First-principles data

## YInSc2Al2N6 [Cm], +4.5% shear strain between [001] and [010]
DD-RSH-CAM results
computed VBM–CBM gap: 2.4 eV

## Fe2Al [I4/mmm]
r2SCAN results
remark: doubtful: it relaxed to a cell whose proportions differ from the given one's by over 8%
computed VBM–CBM gap: 0.0 eV

## half-Heusler PtTiGe, (110) plane strained biaxially by -1.5%
DSH+SOC results
computed VBM–CBM gap: 1.3 eV

## Al2SnTe [I-42d]
r²SCAN+D3(BJ) results
computed VBM–CBM gap: 1.4 eV